HSE06@PBE gives an α-quartz GeO$_{2}$(0001) slab (d$_{slab}$ = 11.3 Å) a calculated energy band gap of 4.93 eV. In the lab, bulk GeO2 (hexagonal, quartz type, P3121) shows a band gap of 6.6 eV. DFT-PBEsol predicts that a neutral yttrium vacancy (V$_{Y}$) in YNbSi$_{4}$ in Amm2 (30-atom simulation cell) has a near-Fermi-level density of states (DOS, window half-width ≈ 0.4 eV) of 0.321 states/eV per atom. rev-vdW-DF2 gives Bi substituting for Mo in TiMoS4 in P-6m2 (1 in 4) a near-Fermi-level density of states (DOS, window half-width ≈ 0.4 eV) of 0.463 states/eV per atom. HSE06@PBE predicts that SnGeSi$_{22}$ in P1 has a calculated energy band gap of 1.07 eV.